First-principles data

Co in P6/mmm, (0001) surface, 8.8 Å film
functional: DFT (PBEsol)
remark: doubtful
magnetocrystalline anisotropy energy (positive for an easy axis): -0.057 meV atom⁻¹
areal magnetocrystalline anisotropy energy density of the film (easy axis positive): -0.762 mJ/m²